Simulation summary

formula; case; functional; remark; result
t-ZrO2:Mg (P42/nmc) with 6.25% Mg on the cation sublattice and 3.12% charge-compensating V_O on the O sublattice; Zr30Mg2O62 SQS supercell, one configuration, matched to the polar phase's (111) plane at 0% biaxial strain, own lowest-energy orientation; DFT (r2SCAN); not checked against measurements; calculated band gap (counting any defect levels) 4.49 eV
3-layer stack of InSe in AbbA CaaC AccA stacking; bottom-up stacking notation, uppercase anions; HSE06 on r²SCAN+rVV10 geometries; not checked against measurements; calculated band gap 1.65 eV
the 180° domain wall on (110) in polar orthorhombic (Pca21) HfO2; with the tetragonal pattern reversed and the polar layers shifted by half a cell; r²SCAN+rVV10; not checked against measurements; "calculated band gap (of a single domain, on the supercell's k-mesh) 4.99 eV; calculated band gap (with the walls, on the supercell's k-mesh) 4.34 eV; valence band edge relative to a single domain's 0.26 eV; conduction band edge relative to a single domain's -0.39 eV"
polar orthorhombic (Pca21) Hf0.5Zr0.5O2 with Gd on 18.8% of the cation sites and compensating vacancies on 4.69% of the O sites; relaxed lattice parameters and positions (zero stress), one Hf13Zr13Gd6O61 SQS, no configurational averaging; hybrid DFT (HSE06); "not checked against measurements; the polar phase is strongly distorted; a more distorted form of the stress-free polar phase is lower; 4f levels left out"; calculated band gap (counting any defect levels) 5.37 eV
rutile TiO2 codoped with 4 In_Ti and 4 Sb_Ti per 8 f.u.; space group P-421m, lowest-energy configuration sampled, fully relaxed at zero pressure; DD-PBE0 on r²SCAN+rVV10 geometries; not checked against measurements; calculated band gap 2.94 eV
t-Hf0.5Zr0.5O2 (space group P42/nmc) co-doped with 6.25% La and 3.12% Ce on cation sites plus 1.56% compensating V_O per O site; relaxed lattice parameters and positions (zero stress), one Zr15Hf14La2CeO63 SQS, no configurational averaging; hybrid DFT (HSE06); not checked against measurements; calculated band gap (counting any defect levels) 3.96 eV
antipolar o-Hf0.5Zr0.5O2 (Pbca) with 6.25% Sc cation substitution compensated by 1.56% vacancies on the O sublattice; Hf15Zr15Sc2O63 SQS supercell, one configuration, matched to the polar phase's (111) plane at -3% biaxial strain, own lowest-energy orientation; HSE06 on r²SCAN+rVV10 geometries; not checked against measurements; calculated band gap (counting any defect levels) 4.99 eV
polar o-phase HfO2 (Pca2_1) doped with Sc on 6.25% of cation sites, with 1.56% of the O sites vacant for charge compensation and a further 1.56% vacant uncompensated; zero stress, single Hf30Sc2O62 SQS, lowest-energy unconstrained switching path found, 32 f.u. reversed; HSE06 on r²SCAN+rVV10 geometries; -; calculated band gap (at the transition state) 2.46 eV
t-ZrO2:In (P42/nmc) with 12.5% In on the cation sublattice and 3.12% charge-compensating V_O on the O sublattice; relaxed lattice parameters and positions (zero stress), one Zr28In4O62 SQS, no configurational averaging; HSE06 on r²SCAN+rVV10 geometries; not checked against measurements; calculated band gap (counting any defect levels) 4.87 eV
noncentrosymmetric orthorhombic Pca2₁ polymorph of Hf0.5Zr0.5O2; biaxially strained (0%) (111) film, single Hf16Zr16O64 SQS, coherent polarization reversal through the tetragonal structure; HSE06 on r²SCAN+rVV10 geometries; -; calculated band gap (at the transition state) 6.03 eV
wz-ZnO; relaxed lattice, no epitaxial constraint; HSE06 on r²SCAN+rVV10 geometries; this method missed its lab check; calculated band gap 2.57 eV
wz-ZnO:Na,Y with 8.33% Na and 8.33% Y as percentages of all cation sites; relaxed lattice parameters and positions (zero stress), one Zn40Na4Y4O48 SQS, no configurational averaging; hybrid DFT (HSE06); this method missed its lab check; calculated band gap (counting any defect levels) 2.59 eV
Ge-doped antipolar orthorhombic Pbca ZrO2 with 6.25% of the cation sites occupied by Ge; Zr30Ge2O64 SQS supercell, one configuration, matched to the polar phase's (111) plane at -2% biaxial strain, own lowest-energy orientation; HSE06 on r²SCAN+rVV10 geometries; not checked against measurements; calculated band gap (counting any defect levels) 5.05 eV
TiO2 (rutile phase, 8-f.u. supercell, 1 Ti replaced with Ge); (110)-oriented film under -2% biaxial strain, space group C2/m; HSE06 on r²SCAN+rVV10 geometries; "not checked against measurements; for one orientation of the dopants"; calculated band gap 3.55 eV
polar orthorhombic (Pca21) ZrO2 with Sr on 3.12% of the cation sites and compensating vacancies on 1.56% of the O sites; (111) film at 0% biaxial strain, one quasi-random Zr31SrO63 cell, lowest unconstrained path found for polarization reversal in 32 formula units; HSE06 on r²SCAN+rVV10 geometries; -; calculated band gap (at the transition state) 5.41 eV
In/Nb co-substituted Hf0.5Zr0.5O2 (monoclinic, P21/c) with cation fractions of 12.5% and 12.5%, respectively; relaxed lattice parameters and positions (zero stress), one Hf12Zr12In4Nb4O64 SQS, no configurational averaging; hybrid DFT (HSE06); not checked against measurements; calculated band gap (counting any defect levels) 4.52 eV
polar orthorhombic HfO2 (space group 29) with a cation-site Ti fraction of 6.25%; (001) film with ε_xx = ε_yy = -2% in the film plane, one Hf30Ti2O64 SQS supercell, homogeneous reversal via space group Pbcm, O atoms traversing the cation planes; HSE06 on r²SCAN+rVV10 geometries; -; calculated band gap (at the transition state) 4.75 eV
α-PbO2-type TiO2 with 2 W for Ti and 1 Ti vacancy in 8 formula units; relaxed to zero stress, lowest-energy configuration sampled, SG P1; HSE06 on r²SCAN+rVV10 geometries; "not checked against measurements; the α-PbO2-type cell's phonons weren't tested"; calculated band gap 4.11 eV
Pca2₁ Hf0.5Zr0.5O2 with Y on 3.12% and Ta on 3.12% of the cation sites; zero stress, single Hf15Zr15YTaO64 SQS, lowest-energy unconstrained switching path found, 32 f.u. reversed; HSE06 on r²SCAN+rVV10 geometries; -; calculated band gap (at the transition state) 5.57 eV
N-doped rutile TiO2 with 1 N replacing O and 1 interstitial H per 8 formula units; lowest-energy arrangement identified, zero stress, space group Cm (No. 8); HSE06 on r²SCAN+rVV10 geometries; not checked against measurements; calculated band gap 3.54 eV
polar orthorhombic (Pca21) HfO2 with uncompensated vacancies on 1.56% of the O sites; (001) film at -2% biaxial strain, Hf32O63 cell; HSE06 on r²SCAN+rVV10 geometries; not checked against measurements; calculated band gap (counting any defect levels) 2.84 eV
perovskite SrTiO3 with 1 La for Sr and 1 N for O in 8 formula units; lowest arrangement found, stress-free, space group P1; HSE06 on r²SCAN+rVV10 geometries; not checked against measurements; calculated band gap 2.81 eV
perovskite polymorph of GdScO3; (001)-oriented film under +1% biaxial strain, space group P21/m; DD-PBE0 on r²SCAN+rVV10 geometries; "not checked against measurements; 4f levels left out"; calculated band gap 6.64 eV
wz-Al0.67Sc0.33N:Mg,Ti with 2.08% Mg and 2.08% Ti as percentages of all cation sites; relaxed lattice parameters and positions (zero stress), one Al30Sc16TiMgN48 SQS, no configurational averaging; hybrid DFT (HSE06); this method missed its lab check; calculated band gap (counting any defect levels) 4.33 eV
polar orthorhombic (Pca21) HfO2 with Al on 6.25% of the cation sites and compensating vacancies on 1.56% of the O sites; (111) film at +1% biaxial strain, one quasi-random Hf30Al2O63 cell; DFT (LDA); not checked against measurements; calculated band gap (counting any defect levels) 3.71 eV
AlN, layered hexagonal, buckling suppressed by constraint, Lu dopant on 8.33% of cation sites; -2% biaxial strain relative to the wurtzite phase's (0001) plane, one Al44Lu4N48 SQS cell; DFT (r2SCAN); the same calculation in HSE06 missed its lab check; calculated band gap (counting any defect levels) 3.44 eV
a (110) superlattice of rutile TiO2 and SnO2; 3 and 1 cation planes in turn, stress-free, space group P1; DD-PBE0 on r²SCAN+rVV10 geometries; "not checked against measurements; the rutile cell can't hold a distortion that may lower it"; calculated band gap 3.46 eV
perovskite polymorph of KTaO3; (001) film at +2% biaxial strain, space group Amm2; DD-PBE0 on r²SCAN+rVV10 geometries; not checked against measurements; calculated band gap 4.11 eV
t-Hf0.5Zr0.5O2:Gd (P42/nmc) with 6.25% Gd on the cation sublattice and 1.56% charge-compensating V_O on the O sublattice; Hf15Zr15Gd2O63 SQS supercell, one configuration, matched to the polar phase's (111) plane at 0% biaxial strain, own lowest-energy orientation; DFT (r2SCAN); "not checked against measurements; the tetragonal cell is distorted, and is tetragonal only on average; 4f levels left out"; calculated band gap (counting any defect levels) 4.39 eV
antipolar o-HfO2 (Pbca) with 3.12% Ba cation substitution compensated by 1.56% vacancies on the O sublattice; Hf31BaO63 SQS supercell, one configuration, matched to the polar phase's (001) plane at +3% biaxial strain, own lowest-energy orientation; HSE06 on r²SCAN+rVV10 geometries; not checked against measurements; calculated band gap (counting any defect levels) 5.72 eV
layered hexagonal (held flat) Al0.75Sc0.25N with La on 8.33% of the cation sites; stress-free, one quasi-random Al32Sc12La4N48 cell; HSE06 on r²SCAN+rVV10 geometries; this method missed its lab check; calculated band gap (counting any defect levels) 2.61 eV
a 5-layer stack of WS2 in AbA BaB AcA BaB AbA stacking; sites lettered from the bottom, anions in capitals; HSE06 on r²SCAN+rVV10 geometries; not checked against measurements; calculated band gap 1.70 eV